formula, symmetry, case, functional, remark, result
HfZrO4, Pc, "interstitial N, net spin 1 μB at charge 0 and 0 μB at charge -1", DFT-r2SCAN, such energies were too low in their lab check, "photon energy of vertical emission on electron capture at charge 0, if radiative 1.01 eV; vertical absorption energy for exciting an electron from the defect at charge -1 to the conduction band 4.13 eV"
hexagonal La2O3, P-3m1, "point defect Sn_{La}, net magnetization 0 μB (q = -1), 1 μB (q = -2), metastable geometry for q = -1", DD-r2SCAN, one charge is never the lowest (negative U); the host also self-traps holes; such values missed their lab check, "E_em^vert (h⁺ capture, initial q = -2) 3.49 eV"
monoclinic HfO2, P21/c, "Si on Hf's site next to a vacancy of O, on the O site with 3 Hf neighbours at a mean 2.08 Å, net spin 0 μB at charge -2 and 1 μB at charge -3, in a metastable form at charge -2", DFT-HSE06, it has rearranged away from the named sites; one charge is never the lowest (negative U); the host also self-traps holes; such energies were too low in their lab check, "E_em^vert (h⁺ capture, initial q = -3) 3.75 eV"
4H-SiC, P63mc, "N on C's site next to a vacancy of Si, on the hexagonal site of C and the quasi-cubic site of Si, net spin 1 μB at charge 0 and 2 μB at charge -1", DD-r2SCAN, may be a broken-symmetry spin state; such values missed their lab check, "photon energy of vertical emission on electron capture at charge 0, if radiative 1.57 eV; vertical absorption energy for exciting an electron from the defect at charge -1 to the conduction band 2.14 eV; E_em^vert (h⁺ capture, initial q = -1) 1.36 eV; E_abs for hole photoemission to the valence band from q = 0 (vertical) 1.94 eV"
diamond cubic Si, Fd-3m, "B_{Si}-Se_{Si} complex, spin-polarized, total moment 0 μB at charge state +1 and 1 μB at charge state 0", HISS, such values missed their lab check, "photon energy of vertical emission on electron capture at charge +1, if radiative 0.22 eV; vertical absorption energy for exciting an electron from the defect at charge 0 to the conduction band 0.28 eV; E_em^vert (h⁺ capture, initial q = 0) 1.14 eV; E_abs for hole photoemission to the valence band from q = +1 (vertical) 1.20 eV"
corundum (Al2O3), -, "point defect C_{O}, spin-polarized, total moment 1 μB at charge state +1 and 2 μB at charge state 0", DFT-r2SCAN, one charge is never the lowest (negative U); a lower electronic state was found; such energies were too low in their lab check, "photon energy of vertical emission on electron capture at charge +1, if radiative 0.51 eV; vertical absorption energy for exciting an electron from the defect at charge 0 to the conduction band 6.77 eV; E_em^vert (h⁺ capture, initial q = 0) 0.38 eV; E_abs for hole photoemission to the valence band from q = +1 (vertical) 6.65 eV"
wurtzite GaN, P63mc, "Li on Ga's site next to O on N's site, net spin 2 μB at charge +1 and 1 μB at charge 0", DFT-r2SCAN, one charge would lose its carrier to a band; such energies were too low in their lab check, "photon energy of vertical emission on electron capture at charge +1, if radiative 2.20 eV; E_abs for hole photoemission to the valence band from q = +1 (vertical) 0.17 eV"
w-AlN, -, "point defect N_{i}, spin-polarized, total moment 2 μB at charge state +1 and 1 μB at charge state 0", DFT-HSE06, such energies were too low in their lab check, "photon energy of vertical emission on electron capture at charge +1, if radiative 2.16 eV; vertical absorption energy for exciting an electron from the defect at charge 0 to the conduction band 4.69 eV; E_em^vert (h⁺ capture, initial q = 0) 0.90 eV; E_abs for hole photoemission to the valence band from q = +1 (vertical) 3.44 eV"
rutile TiO2, P42/mnm, "Au on Ti's site, net spin 1 μB at charge -2 and 0 μB at charge -3, in a metastable form at charge -2", DFT-HSE06, depends on the cell's size; a lower state was found; such energies were too low in their lab check, "photon energy of vertical emission on electron capture at charge -2, if radiative 0.21 eV; vertical absorption energy for exciting an electron from the defect at charge -3 to the conduction band 1.66 eV"